When RuAl(110) on CaF2(110) (fluorite structure) is calculated with r²SCAN+rVV10 with HSE06 band edges, the n-type Schottky barrier is 3.60 eV.
When amorphous Ti0.8P0.2O2.1 on Ge is calculated with r²SCAN with hybrid band edges (remark: a learned potential made the glass; this method failed its lab check), the conduction-edge offset (Ti0.8P0.2O2.1 relative to Ge) is 1.644 eV and the valence-edge offset (hole barrier) is 3.087 eV.
We ran r²SCAN with HSE06 band edges on a PdGe contact on Ga2AsSb(001) (remark: this method failed a lab check: a barrier's change between two contacts on one III–V crystal; this method failed a lab check: a barrier's change between two nitrides or other such compounds on Si or Ge) and found that its n-type Schottky barrier is 0.22 eV and its p-type Schottky barrier is 0.19 eV.
We ran r²SCAN with HSE06 band edges on a TiSi contact on Ge(001) and found that its n-type Schottky barrier is 0.50 eV and its p-type Schottky barrier is 0.15 eV.
When Pd(001) on PbWO4(101) (scheelite structure) is calculated with r²SCAN+rVV10 with HSE06 band edges, the n-type Schottky barrier is 2.36 eV.
When a ScAl3 contact on AlN(000-1) is calculated with r²SCAN with HSE06 band edges (remark: this method failed its lab check), the n-type Schottky barrier is 2.12 eV and the p-type Schottky barrier is 3.49 eV.
We ran r²SCAN+rVV10 with HSE06 band edges on MgTa2O6(101) [P4_2/mnm] contacted by Fe3C(010) [Pnma] (remark: this method failed a lab check: a barrier's change between two metals on one substrate) and found that its n-type Schottky barrier is 0.34 eV and its p-type Schottky barrier is 4.10 eV.
When a GdB2 contact on ZnO(10-10) is calculated with r²SCAN with HSE06 band edges (remark: this method failed its lab check; 4f levels left out), the n-type Schottky barrier is -0.37 eV and the p-type Schottky barrier is 2.86 eV.
When P4/mmm NbIr(100) on Cmcm Sr2Ta2O7(010) is calculated with r²SCAN+rVV10 with HSE06 band edges (remark: this method failed a lab check: a barrier's change between two metals on one substrate), the n-type Schottky barrier is -0.14 eV and the p-type Schottky barrier is 4.49 eV.
We ran r²SCAN+rVV10 with HSE06 band edges on the Cu(111)–Mg2SiO4(100) interface and found that its n-type Schottky barrier is 3.62 eV.
We ran r²SCAN+rVV10 with HSE06 band edges on monolayer WSe2 on CuZn(110) (remark: this method failed a lab check: a barrier's change between two contacts, against spectra) and found that its n-type Schottky barrier is 0.642 eV and its p-type Schottky barrier is 1.107 eV.
When a TiAl2 contact on Si(001) is calculated with r²SCAN with HSE06 band edges (remark: this method failed its lab check), the n-type Schottky barrier is 0.23 eV and the p-type Schottky barrier is 0.89 eV.
When the Pd(111)–LiNbO3(11−20) interface is calculated with r²SCAN+rVV10 with HSE06 band edges, the n-type Schottky barrier is 1.37 eV.
When a NbB contact on AlGaSb2(110) is calculated with r²SCAN with HSE06 band edges (remark: this method failed its lab check), the n-type Schottky barrier is 0.19 eV and the p-type Schottky barrier is 0.66 eV.
We ran r²SCAN with HSE06 band edges on a Zr3Au contact on ZnO(10-10) (remark: this method failed its lab check) and found that its n-type Schottky barrier is -0.39 eV and its p-type Schottky barrier is 2.88 eV.
We ran r²SCAN with HSE06 band edges on a V5Si3 contact on 3C-SiC(001) (remark: this method failed its lab check) and found that its n-type Schottky barrier is 0.19 eV and its p-type Schottky barrier is 2.03 eV.